Computed values

At the r²SCAN-D4//ωB97X-D3(BJ) level, the homogeneous gas-phase protolytic reaction between VOCl3 and HI producing VOCl2I and HCl (remark: the same calculation in ωB97M-V missed its lab check on activation energies) shows an activation enthalpy at 298 K relative to the separated reactants on the singlet surface of 53.6 kJ/mol.

According to r²SCAN+rVV10, the 6-cation-layer unsupported (101) slab of anatase TiO2 (space group I41/amd) (2 × 1 lateral supercell, no passivation, Sr_Ti ×1 and V_O ×1 per 39 Å² cell, dopants in the outermost cation plane) (remark: this method missed its lab check; includes a lasting rearrangement of the host) has a Sr segregation energy relative to the central layer of the film, negative for favorable segregation of -1.449 eV per Sr.

According to transition-state theory on HSE06-D3(BJ)//r²SCAN+rVV10, the reaction O-H* + TiCp(OMe)3 → O-Ti(C5H5)(OMe)2* + MeOH (first ligand exchange) on hydroxylated (001) surface of anatase TiO2, bearing 4.7 terminal OH groups per square nanometre (in-plane supercell area 1.28 nm²) (remark: r2SCAN+rVV10 missed its lab check on barriers; a higher saddle may lie on the way; a lower path may exist) has a lg(k/s⁻¹), adsorbed state → TS, at 100 °C of 7.0, a lg(k/s⁻¹), adsorbed state → TS, at 200 °C of 8.3, a lg(k/s⁻¹), adsorbed state → TS, at 300 °C of 9.1 and a lg(k/s⁻¹), adsorbed state → TS, at 400 °C of 9.7.

According to DFT-PBEsol, the band of the Si-H stretch of SiH bonded to three Si (one mode per cell) at the reacting site after the step Si2H6(g) → Si2H5* + H* (at two neighbouring top atoms (bare Si and bare Si)) on otherwise H-covered Si(111) (1.2 nm² cell) (remark: the product may have lower forms) has a harmonic vibrational wavenumber ν̃ of 2084 cm^-1.

According to transition-state theory with Eckart tunneling on PBE0-D3(BJ)//ωB97X-D3(BJ), the gas-phase protolysis MgCp2 + HI → MgCpI + CpH (remark: the same calculation in ωB97M-V missed its lab check on rates) has a log10 k_HPL at 100 °C (k in cm³/molecule/s) of -15.4, a log10 k_HPL at 200 °C (k in cm³/molecule/s) of -14.8, a log10 k_HPL at 300 °C (k in cm³/molecule/s) of -14.4 and a log10 k_HPL at 400 °C (k in cm³/molecule/s) of -14.1.

At the rev-vdW-DF2 level, hydrogen loss from adsorbed SiH3N(CH3)2 (SiH3N(CH3)2* → SiH2N(CH3)2* + H*) on the Si-terminated C54-TiSi2(111) slab carrying 8.8 preadsorbed CH3/nm² (slab cell with a surface area of 1.36 nm²) (remark: this method missed its lab check on clean surfaces' barriers; the barrier may be far too high, as the path may not begin at the reactant's lowest pose; the surface itself rearranges; the layer rearranges into a higher form than its reference, and a lower one may exist; may include a further rebuilding of the surface; it binds differently on the clean surface) shows a transition-state energy relative to that on the clean surface, both referenced to the gas phase of 1.73 eV.

According to rev-vdW-DF2//r²SCAN+rVV10, the reaction H2O → OH* + H* (dissociative adsorption) on bare RuO2 film surface, (110) orientation (in-plane supercell area 1.18 nm²) (remark: r2SCAN+rVV10 missed its lab check on barriers; its electronic state is in doubt; r2SCAN+rVV10's magnetism here may be an artefact) has an activation barrier from the adsorbed state of 0.07 eV, a ΔE_TS with reactants at infinite separation as reference of -1.20 eV and an activation energy for the back reaction of 0.10 eV.

At the r²SCAN+rVV10 level, ZB AlN containing 16.7% gallium and 16.7% lutetium (cation basis) (fully relaxed, single Al32Ga8Lu8N48 SQS) (remark: not checked against measurements) shows an energy above the wurtzite phase of 52.6 meV per formula unit.

According to RPBE ΔSCF on r²SCAN+rVV10 geometries, a C atom (bonded to 3 H and Si; one of 2 alike) of intact adsorbed SiMe2(NMe2)2 on Cu(100) (clean surface) (adsorbate coverage of 0.99 per nm²) (remark: its lab check passed, but had no case like this; the hole is probably overscreened in this small cell) has a C 1s BE (vs. E_F, one-point calibration to experiment) of 284.86 eV.

At the ωB97M-V/SMD//B3LYP-D4 level, the H3PO4-promoted hydrolytic cleavage of the SiF2-NH bond (Si–N) in cyclic SiF2NH(SiH2NH)2 (a cluster model for silicon nitride) in water (3 added explicit waters, c(etchant) = 1 mol/L, along the associative path) (remark: this method missed its lab check; the change with temperature is unreliable; ωB97M-V's Si-N barriers are far below those from measured etch rates) shows a ΔG‡ at 80 °C (maximum rise in G from the reactants or any prior minimum) of 77.1 kJ/mol, a common logarithm of the transition-state theory (TST) rate per bond per second in 1 molar etchant at 80 °C of 1.5, a ΔG‡ at 160 °C (maximum rise in G from the reactants or any prior minimum) of 78.3 kJ/mol and a common logarithm of the transition-state theory (TST) rate per bond per second in 1 molar etchant at 160 °C of 3.5.

According to HSE06 on r²SCAN geometries, an In atom (bonded to 5 O at 2.05 to 2.23 Å) in amorphous oxide with a metal composition of In:Ga:Zn = 2:3:1 (non-defective cell, melt-quench realization 3) (remark: such values missed their lab check, which had only other elements; a learned potential made the glass) has a ¹¹⁵In quadrupolar coupling constant C_Q of 185 MHz.

According to TASK, Ga_Hf defect near the interface between amorphous HfO2 and the amorphous InGa3Zn2O8 beneath it (a-HfO2 side, 0.8 Å from interface 2, site with 6 O nearest neighbors) (remark: one site in one model; shallow levels aren't counted) has an equilibrium trap charge state with E_F at E_v of a-InGa3Zn2O8 of 1 e and a stable charge q with the Fermi energy at the amorphous InGa3Zn2O8 conduction-band edge of -1 e.

At the LAK on r²SCAN geometries level, an O atom (neighbours Ga at 1.87 Å (which has 5 O), Ga at 1.91 Å (3 O), Zn at 1.98 Å (4 O); 2.33 Å from the defect) at an O vacancy holding one H (charge 0; as H on metal; the missing O was bonded to 2 Ga and 2 Zn; nearest metals Ga at 1.7 Å, Ga at 1.9 Å, Zn at 2.2 Å, Zn at 2.4 Å and Zn at 3.5 Å) in amorphous gallium zinc oxide with an atomic Ga:Zn ratio of 1:1 (remark: not checked against measurements; a learned potential made the glass; this form is never the stable one in HSE06) shows an oxygen-17 isotropic hyperfine coupling (HFC) of -43.7 MHz, a ¹⁷O hyperfine principal value (smallest in magnitude) of -33.4 MHz, a ¹⁷O hyperfine principal value (intermediate in magnitude) of -33.6 MHz and a ¹⁷O hyperfine principal value (largest in magnitude) of -64.1 MHz.

At the DFT-PBEsol level, the band of the symmetric C-H stretch of CH3 bonded to N (6 modes per cell) at the reacting site after the step O-H* + Mo(NMe2)4 → O-Mo(NMe2)3* + HNMe2 on α-cristobalite SiO2(101) with 4.9 single silanols per nm² (1.6 nm² cell) (remark: the product may have lower forms) shows a mean length of the bonds involved in the stretch of 1.109 Å.

According to DFT-PBEsol, a (110) superlattice of perovskite SrTiO3 and SrHfO3 (3 and 1 cation planes in turn, stress-free, space group P21, pseudocubic axes a ≤ b, single domain at 0 K and fixed strain) (remark: the same calculation in r2SCAN+rVV10 missed its lab check; the cell is polar, so this may be a frozen ferroelectric's response; omits the quantum motion that keeps real SrTiO3 non-polar) has a dielectric constant perpendicular to the layers from a finite difference between ±1 MV/cm of 87.4, a dielectric polarisation induced along the layer normal by a 1 MV cm⁻¹ field of 7.65 μC cm⁻² and a stored energy density at an out-of-plane field of 1 MV/cm of 3.83 J/cm³.

At the HSE06 ΔSCF on r²SCAN+rVV10 geometries level, an F atom (bonded to 2 Hf of the surface; F-surface Hf 2.11 to 2.12 Å) of reacted hexafluorobutadiene (split into C4F4 (on Hf and O) and 2 × F (on Hf)) on clean (001) face of HfO2 in the monoclinic phase (adsorbate coverage of 0.95 per nm²) (remark: not checked against measurements; the surface is metastable, as it has a lower form; other products may be lower) shows a F 1s BE shift from gas-phase C4F6 F bonded to C with a 1.35 Å F–C bond of -3.09 eV.

According to DFT-HSE06, the Ta interstitial in alpha-GaN (μ_tot(q = +2) = 1 μB, μ_tot(q = +1) = 0 μB, q = +1 in a metastable atomic configuration) (remark: the same atoms are lower as another defect; a lower electronic state was found; such values missed their lab check) has a relaxation energy in charge state +2, from the equilibrium geometry of charge state +1 of 0.61 eV, a Huang-Rhys parameter for charge state +2, from the relaxed geometry of charge state +1 of 26, an effective phonon energy at charge +2, +2/+1 configuration coordinate of 19 meV, a relaxation energy in charge state +1, from the equilibrium geometry of charge state +2 of 0.75 eV, a Huang-Rhys parameter for charge state +1, from the relaxed geometry of charge state +2 of 29 and an effective phonon energy at charge +1, +2/+1 configuration coordinate of 23 meV.

According to LC-ωPBE-D3(BJ)/SMD//B3LYP-D4, the aqueous-phase silicon–germanium bond oxidation of SiH2(OH)-GeH3 (a model cluster for SiGe) with H2O2 as the oxidant and F⁻ present (stepwise oxidation mechanism, with 3 additional explicit waters, etchant as a preformed complex at 1 M) (remark: this method missed its lab check; ωB97M-V's barriers for Ge and SiGe are far above those from measured etch rates) has a ΔG‡ at 25 °C (maximum rise in G from the reactants or any prior minimum) of 91.8 kJ/mol and a log10 of the per-bond transition state theory rate in s⁻¹ at 25 °C with 1 M preformed etchant complex of -3.3.

At the ωB97M-V/SMD//B3LYP-D4 level, Si–Si bond oxidation by H2O2 in the presence of HF in water (SiH(SiH3)(OH)-SiH3 cluster model of Si) (1 mol dm⁻³ preassociated etchant, 3 further water molecules treated explicitly, oxidation in one elementary step) (remark: this method missed its lab check) shows an electronic energy ΔE of the prereaction complex referenced to the free reactants of -31.5 kJ/mol, an electronic energy of the transition state relative to the separated reactants (2 Si-O bonds form, Si-Si breaks, O-O breaks and 3 H transfers) of 43.0 kJ/mol and a ΔE_el(separated reactants → product complex) of -569.8 kJ/mol.

According to harmonic transition-state theory on rev-vdW-DF2, the reaction IrCp(CO)2* → IrCp(CO)* + CO* on Ir(111) precovered with 3.7 NH per nm² (slab cell with a surface area of 1.61 nm²) (remark: this method missed its lab check on clean surfaces' barriers; the layer has a lower arrangement that the search missed; the search may have missed a lower arrangement of the layer; may be too fast, as any rise to the separated fragments isn't counted) has a log10 of the reactive uptake coefficient at 300 °C, excluding site blocking by the layer of 0.0.

At the optB88-vdW on rev-vdW-DF2 geometries level, an ordered monolayer of the amine C10H6F17N (R-NH2 → RNH2*, R = 1H,1H,2H,2H-perfluorodecyl) on unmodified ruthenium (0001) (molecular coverage 2.65 nm⁻², 1 per periodic cell) (remark: not checked against measurements; noisy by about 0.05 eV) shows a work function Φ of the uncoated substrate of 5.33 eV.

According to RPBE at r²SCAN's lattice, O on P's site in zinc-blende InP in F-43m (charge +1, Td symmetry) has a ⟨d(O–In)⟩ (defect O, 4 neighbors, 64-site cell, 1 k-point) of 2.378 Å.

At the RPBE//rev-vdW-DF2 level, the reaction TiI4(g) + 1/2 H2(g) + NH3(g) → TiN(s) + 4 HI(g) (remark: this method missed its lab check, putting depositions too far uphill) shows an electronic reaction energy ΔE_r of 2.14 eV, a free energy change of the reaction at 200 °C, 1 bar of each gas of 0.91 eV, a free energy change of the reaction at 300 °C, 1 bar of each gas of 0.74 eV and a free energy change of the reaction at 400 °C, 1 bar of each gas of 0.56 eV.

According to RPBE, B segregated to the coincidence interface between Ir(111) and N-terminated wurtzite AlN(000-1) (one impurity atom per 0.77 nm², near-coincidence match of 4:3 surface cells, in-plane rotation 30°, misfit accommodated by straining AlN 1% and 1%) (remark: the same calculation in r2SCAN missed its lab check; an idealized interface, with no sites tried inside the AlN; the fracture surfaces are metastable) has a solute-induced change in the work of separation per solute atom in the Rice-Wang model, solute on the Ir side after fracture (negative = embrittling) of -0.65 eV.